DFT results

AlGe2Y2 (#71) by r²SCAN => cell volume per atom 21.4 A^3/atom
S4SbTa2 (#160) by r²SCAN => cell volume per atom 20.5 A^3/atom